compound & symmetry & system & functional & remark & result \\
\hline
osmium diselenide & - & thin (001)-oriented layer, thickness ≈ 9 Å, S substituted for the outermost Se & GGA-PBEsol & - & mean distance to the nearest neighbour 2.364 Å; height between the outermost atoms 7.046 Å; distance from a replaced site to the nearest atom of the rest of the film 2.292 Å \\
pyrite palladium diselenide (100) surface & - & slab thickness = 12.4 Å & DFT-LDA & - & mean distance to the nearest neighbour 2.449 Å; distance between the film's outermost nuclei 10.76 Å; shortest distance between two atoms 2.399 Å \\
MoZrN2 (11-20) surface & P-6m2 & slab thickness = 4.4 Å & GGA-PBEsol & - & mean distance to the nearest neighbour 2.084 Å; distance between the film's outermost nuclei 3.004 Å; shortest distance between two atoms 2.004 Å \\
TaCu & R-3m & (10-10) surface, 6.5 Å film & GGA-PBE & - & mean distance to the nearest neighbour 2.608 Å; distance between the film's outermost nuclei 4.664 Å; shortest distance between two atoms 2.475 Å \\
rocksalt vanadium(IV) carbide (001) surface & - & slab thickness = 18.5 Å & GGA-PBEsol & - & mean distance to the nearest neighbour 2.020 Å; distance between the film's outermost nuclei 16.59 Å; shortest distance between two atoms 1.920 Å \\
Ni3Cr (11-20) surface & P-6m2 & slab thickness = 6.2 Å & GGA-PBEsol & doubtful & mean distance to the nearest neighbour 2.375 Å; distance between the film's outermost nuclei 5.102 Å; shortest distance between two atoms 2.338 Å \\
Sn4PbSeTe4 (100) surface & I4mm & slab thickness = 4.5 Å & GGA-PBE & - & mean distance to the nearest neighbour 2.946 Å; distance between the film's outermost nuclei 3.530 Å; shortest distance between two atoms 2.805 Å \\
WSSe & Imm2 & 2D sheet, 2-layer-thick film & PBE+D3(BJ) & - & mean distance to the nearest neighbour 2.450 Å; height between the outermost atoms 9.748 Å; mean spacing of the layers 6.308 Å \\